Computed values

orthorhombic Zr2CoNiGe2 (space group Pmc21, orthorhombic), superlattice with a 1 + 1 repeat by DFT (PBEsol) -> vt (polycrystal) 3.324 km s⁻¹, θD from elastic constants 445.6 K
orthorhombic ordered YSn0.5Ge0.5 (space group Amm2, orthorhombic), superlattice with a 1 + 1 repeat by DFT (PBEsol) -> vt (polycrystal) 2.742 km s⁻¹, θD from elastic constants 312.7 K
rhombohedral InBiTeSe (space group R3m, rhombohedral), superlattice with a 1 + 1 repeat by BLYP -> vt (polycrystal) 1.431 km s⁻¹, θD from elastic constants 142.4 K
Co4Ag2AlSn (space group P4/mmm), 1 + 1 superlattice by DFT-LDA (remark: doubtful) -> vt (polycrystal) 2.190 km s⁻¹, θD from elastic constants 315.1 K
cubic ordered Hf0.5Ti0.5Cr2 (space group F-43m, cubic), superlattice with a 1 + 1 repeat by HISS -> vt (polycrystal) 2.554 km s⁻¹, θD from elastic constants 360.1 K
hexagonal Hf4AgHgN2 (space group P-6m2, hexagonal), superlattice with a 1 + 1 repeat by DFT (PBEsol) -> vt (polycrystal) 2.157 km s⁻¹, θD from elastic constants 285.7 K
orthorhombic TiCu5 (space group Cmmm, orthorhombic) by DFT (PBEsol) -> vt (polycrystal) 2.499 km s⁻¹, θD from elastic constants 363.8 K
tetragonal TiCo2Cu (space group P4/mmm, tetragonal) by DFT (r2SCAN) (remark: doubtful) -> vt (polycrystal) 3.566 km s⁻¹, θD from elastic constants 520.8 K
monoclinic LaBrClI (space group Pm, monoclinic), superlattice with a 1 + 1 repeat by DFT (PBEsol) -> vt (polycrystal) 1.768 km s⁻¹, θD from elastic constants 187.1 K
trigonal GdLuO3 (space group P3m1, trigonal), superlattice with a 1 + 1 repeat by DFT (r2SCAN) -> vt (polycrystal) 2.229 km s⁻¹, θD from elastic constants 313.9 K
tetragonal Pt2NiGa (space group I4/mmm, tetragonal) by DFT (PBEsol) -> vt (polycrystal) 2.161 km s⁻¹, θD from elastic constants 303.7 K
orthorhombic InAl2PSb2 (space group Imm2, orthorhombic) by DFT (PBEsol) -> vt (polycrystal) 2.602 km s⁻¹, θD from elastic constants 285.6 K
Mo2SiGe3 (space group Amm2) by DFT (PBEsol) -> vt (polycrystal) 4.327 km s⁻¹, θD from elastic constants 582.5 K
tetragonal RhAuCd2In2 (space group P4mm, tetragonal), superlattice with a 1 + 1 repeat by DFT (PBEsol) -> vt (polycrystal) 1.303 km s⁻¹, θD from elastic constants 157.7 K
rhombohedral ordered ZnSe0.25Te0.75 (space group R3m, rhombohedral) by DFT (PBEsol) -> vt (polycrystal) 2.094 km s⁻¹, θD from elastic constants 233.4 K
tetragonal InCrFBr2 (space group P4/mmm, tetragonal) by DFT (PBEsol) -> vt (polycrystal) 2.053 km s⁻¹, θD from elastic constants 242.4 K
TaMoCoRh (space group Pmmm) by hybrid DFT (HSE06) -> vt (polycrystal) 2.877 km s⁻¹, θD from elastic constants 397.8 K
orthorhombic CsRbMgCdSb2 (space group Pmm2, orthorhombic), superlattice with a 1 + 1 repeat by HSEsol -> vt (polycrystal) 1.627 km s⁻¹, θD from elastic constants 165.5 K
Ni2BC (space group Amm2), 1 + 1 superlattice by DFT (PBEsol) -> vt (polycrystal) 2.574 km s⁻¹, θD from elastic constants 437.0 K
orthorhombic InGaBiAs (space group Pmm2, orthorhombic), superlattice with a 1 + 1 repeat by DFT (PBEsol) -> vt (polycrystal) 1.760 km s⁻¹, θD from elastic constants 189.1 K
KRbGd2Se2S2 (space group Pm), 2 + 2 superlattice by DFT (PBEsol) -> vt (polycrystal) 2.260 km s⁻¹, θD from elastic constants 245.9 K
hexagonal InSnCu2 (space group P-6m2, hexagonal), superlattice with a 1 + 1 repeat by DFT (PBEsol) -> vt (polycrystal) 2.016 km s⁻¹, θD from elastic constants 256.4 K
orthorhombic ordered Ru2Si0.5Ge0.5 (space group Pmc21, orthorhombic), superlattice with a 1 + 1 repeat by DFT (PBEsol) -> vt (polycrystal) 3.182 km s⁻¹, θD from elastic constants 449.0 K
tetragonal LiBS2 (space group I-42d, tetragonal) by DFT (PBEsol) -> vt (polycrystal) 3.993 km s⁻¹, θD from elastic constants 543.8 K
tetragonal Eu2Li2Te2HF (space group P-4m2, tetragonal), superlattice with a 1 + 1 repeat by DFT (r2SCAN) -> vt (polycrystal) 2.136 km s⁻¹, θD from elastic constants 254.2 K
orthorhombic NbMoAs2 (space group Imm2, orthorhombic), superlattice with a 1 + 1 repeat by hybrid DFT (HSE06) -> vt (polycrystal) 3.649 km s⁻¹, θD from elastic constants 474.4 K
orthorhombic InGa2P2Sb (space group Imm2, orthorhombic) by PET-MAD-S 1.6 (machine-learned potential) -> vt (polycrystal) 2.627 km s⁻¹, θD from elastic constants 299.8 K
orthorhombic RuWO4 (space group Cmmm, orthorhombic), superlattice with a 1 + 1 repeat by WC -> vt (polycrystal) 3.482 km s⁻¹, θD from elastic constants 525.7 K
orthorhombic ordered Rb0.5K0.5O (space group Aem2, orthorhombic), superlattice with a 1 + 1 repeat by DFT (PBEsol) -> vt (polycrystal) 2.120 km s⁻¹, θD from elastic constants 259.9 K